We ran r2SCAN+rVV10 on the Fe_4 cluster supported on bare rutile TiO₂(110) (lowest-energy non-flat-lying structure) (remark: depends on the slab's thickness) and found that its closest Fe···Fe contact within the cluster is 2.32 Å, its shortest distance to a surface O atom is 1.98 Å, its net atomic charge summed over the cluster, Bader method is 1.86 e, its Σm_Hirshfeld over the cluster atoms (spin only) is 11.8 Bohr magnetons and its E_adh (vs. isolated cluster at its as-adsorbed geometry, positive if bound) is 5.95 eV. When Fe5 cluster on Pt(111) (lowest-energy non-flat-lying structure) is calculated with r2SCAN+rVV10 (remark: includes a change of the slab's own moment), the closest Fe···Fe contact within the cluster is 2.41 Å, the shortest distance to a surface Pt atom is 2.44 Å, the net atomic charge summed over the cluster, Bader method is 2.30 e, the Σm_Hirshfeld over the cluster atoms (spin only) is 17.2 Bohr magnetons and the E_adh (vs. isolated cluster at its as-adsorbed geometry, positive if bound) is 13.12 eV.